Calculated properties

Crystal & Symmetry & System & Method & Result \\
\hline
CsK2ScP2O8 & P-3m1 & neutral Cs-on-K antisite, 28-atom cell & B3PW91 & theoretical max. energy gap near E_F 6.330 eV; theoretical energy of the lowest unoccupied state relative to the highest occupied state 6.330 eV \\
Ta2Nb2TiC5 & R3m & substitutional vanadium on the niobium site (site 2 of 2), 1 of 8 replaced & r²SCAN+SOC & electronic DOS in a window of about ±0.4 eV centered on the Fermi energy 0.330 states/eV per atom \\
MgTiRh4Zn2 & P4/mmm & substitutional cadmium on the zinc site (site 1 of 2), 1 of 8 replaced & GGA-PBEsol & ΔE_sub 1.05 eV \\
In2Si2O7 (indium disilicate) & C2/m & substitutional tungsten on the silicon site, x_W = 16.7% & r²SCAN & unit-cell edge length a 6.620 angstrom; lattice constant b 8.719 angstrom; cell length c 4.853 angstrom; mean dopant-site bond length (CN = 4) 1.882 angstrom; volumetric strain based on volume per atom 3.735 % \\
K3InF4 & R3m & - & HSE & ΔH_f -2.52 eV/atom \\
SrAg3Ga2 & C2/m & (110) surface, 8.2 Å film & HSE & E_vac − E_F 3.23 eV \\
Cs2NbBr2I4 & C2/m & - & r²SCAN & unit-cell edge length a 13.74 angstrom; lattice constant b 8.131 angstrom; cell length c 6.775 angstrom; density ρ 4.535 g/cm^3; average nearest-neighbour interatomic distance 2.947 angstrom; β (conventional cell) 97.00 deg \\
Nb (niobium) & - & (111) surface slab, thickness ≈ 11 Å, Ti substituted for the outermost Nb & TASK & electronic DOS in a window of about ±0.2 eV centered on the Fermi energy 1.147 states/eV per atom \\
ZrTiAs & I4/mmm & (100) surface, 3.7 Å film & HISS & E_vac − E_F 3.64 eV \\
Y8Ti & - & (100) surface slab, slab thickness ca. 10 Å, Miller indices {110} in the underlying cubic lattice, Sc substitution at the outermost Y positions & r²SCAN & electronic DOS in a window of about ±0.2 eV centered on the Fermi energy 1.872 states/eV per atom \\
FeCo3 & R-3m & neutral vacant cobalt site (next to 9 Co and 3 Fe), iron-rich, 36 atoms/cell & r²SCAN & E_form 1.87 eV \\
Sc5Al3 & P4/mmm & - & r²SCAN & unit-cell edge length a 3.126 angstrom; cell length c 16.98 angstrom \\